crystal; space group; system; functional; remark; result
heazlewoodite-type trinickel diselenide; -; (10-10) surface, t_film = 5.1 Å; r²SCAN+rVV10; -; vacuum work function 4.9 eV
Mo5Al; C2/m; -; EAM (force field); -; cell volume per atom 16 Å^3/atom
LaCu2P2; -; (10-11) slab, thickness: approx. 12 Å, indexing: ordered cell, substitution: Gd for outermost La; DFT-HSE06; -; magnetization M 0.7 μ_B/atom
Cs2ZnCdAs2; P-4m2; -; PET-OMAD-S (machine-learned potential); -; "polycrystalline shear modulus in the Voigt-Reuss-Hill approximation 14.29 GPa; Young's modulus E in the Hill approximation 34.98 GPa; excess enthalpy over a mechanical mixture of P4/nmm CsCdAs and P4/nmm CsZnAs 20.75 meV atom⁻¹; VRH Poisson's ratio 0.224; longitudinal wave speed c_L in a polycrystal 2.663 km/s; isotropic aggregate V_S 1.588 km/s"
Ag2In2Te3Se; Pc; -; PET-OMat-S (machine-learned potential); -; bulk modulus B 37 GPa
SrMg4Ga2; Cmmm; -; optB88-vdW; -; near-Fermi-level density of states (DOS, window half-width ≈ 0.2 eV) 0.400 states/eV per atom
Ba3LaAg4; P4/mmm; (110) surface, 13.9 Å film; HISS; -; calculated E_g 0.0 eV
CaLaBi6; P4/mmm; -; r²SCAN+SOC; -; near-Fermi-level density of states (DOS, window half-width ≈ 0.4 eV) 0.579 states/eV per atom
Sc2SbTe; P4/mmm; (110) surface, 11.6 Å film; DFT-HSE06; -; calculated E_g 0.0 eV
BaTeI; Immm; (010) surface, 6.5 Å film; HSE12; -; CBM depth below vacuum 2.6 eV
VTe5; -; P substituting for Te (6-fold site) in a sheet, 1 in 30; DFT-r2SCAN; doubtful; vacuum work function 4.5 eV
FeIr2Ni8; C2/m; (110) surface, t_film = 10.3 Å; HISS; -; calculated E_g 0.0 eV
CrMnAl2; -; (110) slab, t ≈ 10 Å, outermost Al atoms replaced with Cd; HISS; -; vacuum work function 4.5 eV
Hf3TiS7Se; Cm; neutral Se-on-S antisite (site 3 of 7), 36-atom cell, from the pure elements; r²SCAN+rVV10; doubtful: it includes the strain energy of another functional's geometry; defect formation enthalpy ΔH_f 0.5 eV
ScInSb6Se8Te4; -; sheet; revTPSS; doubtful; ionization potential (IP) 5.6 eV
CsCdZn3As3; Pmm2; substitutional Ga impurity at the Zn site (GaZn) (site 2 of 3), substitution level 1/12; r²SCAN+rVV10; doubtful; substitution energy 0.4 eV
TiMo2Al2; P4/mbm; -; DFT-r2SCAN; -; cell volume per atom 15 Å^3/atom
kesterite-type copper zinc germanium sulfide; -; substitutional Pb impurity at the Zn site (PbZn), substitution level 1/5; AM05; doubtful: it includes the strain energy of another functional's geometry; substitution energy 1.8 eV
V3CrRh20; Fmm2; -; DFT-HSE06; -; calculated E_g 0.0 eV
Sc4C3; I-43d; substitutional La impurity at the Sc site (LaSc), substitution level 1/16; DFT-HSE06; doubtful: it includes the strain energy of another functional's geometry; substitution energy 2.3 eV
sodium yttrium pyrophosphate; P21; substitutional Ge impurity at the P site (GeP) (site 1 of 2), substitution level 1/8; vdW-DF-cx; doubtful: it includes the strain energy of another functional's geometry; substitution energy 4.9 eV
HfNb2C3; P-3m1; -; r²SCAN+SOC; -; formation energy per atom -0.9 eV per atom
MnPt3O6; Cmmm; -; r²SCAN-L; not the ground state; largest local spin magnetic moment μ_spin 4.472 μB
Fe3Ni; R-3m; (0001) surface, t_film = 5.7 Å; DFT-r2SCAN; -; magnetization M 2.4 μ_B/atom
AuCoO2; P63/mmc; substitutional Ni impurity at the Co site (NiCo), substitution level 1/8; DFT-r2SCAN; -; calculated HOMO-LUMO gap 0.000 eV
YZr2Ni9; P4/mmm; neutral Ni vacancy (site 4 of 4), 48-atom cell, from the pure elements; DFT-PBEsol; -; defect formation enthalpy ΔH_f 1.3 eV
Ba2SrFeO6; I4/m; -; DFT-r2SCAN; doubtful; magnetization M 0.4 μ_B/atom
CrTeBr; P-1; -; rVV10; -; cell volume per atom 27 Å^3/atom
MgPt6Al; P4/mmm; neutral Mg-on-Pt antisite (MgPt) (next to 4 Al and 8 Pt), supercell size: 32 atoms, reference: pure elements; DFT-PBEsol; -; defect formation enthalpy ΔH_f -0.8 eV
SrHN; I4mm; (110) surface, 10.6 Å film; rMGGAC; -; CBM depth below vacuum 0.8 eV
spinel zinc gallate; -; substitutional Hf impurity at the Ga site (HfGa), substitution level 1/8; PET-OMat-S (machine-learned potential); -; substitution energy -2.6 eV
GaAl4P2As3; Imm2; neutral missing P atom (VP) (next to 4 Al), supercell size: 30 atoms, reference: pure elements; BEEF-vdW; -; defect formation enthalpy ΔH_f 4.3 eV